formula; space group; theory; static birefringence Δn (IPA); n(0) (IPA)
monoclinic mercurous tungstate (Hg2WO4); Pc, no. 7; r²SCAN with independent particles and HSE06's gap, at long wavelengths; 0.443; 2.36
tetragonal MgTiVO4; P4122, no. 91; r²SCAN+U with independent particles and r²SCAN+U's gap, at long wavelengths; 0.022; 2.63